[rev-vdW-DF2] adsorbed SiHN(C(CH3)(NCH(CH3)2))(CH(CH3)2) species on CoSi2(111) terminated at its Si layer: length of the Si–H bond in the adsorbed state = 1.50 angstrom
[rev-vdW-DF2] Si2H6 on tetragonal MoSi2(112) with Si termination: length of the Si–H bond in the adsorbed state = 1.50 angstrom, length of the Si–Si bond in the adsorbed state = 2.35 angstrom
[rev-vdW-DF2] SiH3Cl adsorbed on Si-terminated tetragonal WSi2(112): length of the Si–H bond in the adsorbed state = 1.49 angstrom, length of the Si–Cl bond in the adsorbed state = 2.09 angstrom